compound, system, theory, remark, segregation energy from the same sort of site in bulk NiAl (negative if bound) (most stable site) [eV]
CsCl-type NiAl bicrystal with Cl-for-Al substitution at its Σ5 (310)[001] symmetric tilt boundary, 1.29 solute atoms per nm², r²SCAN, not checked against measurements, -2.09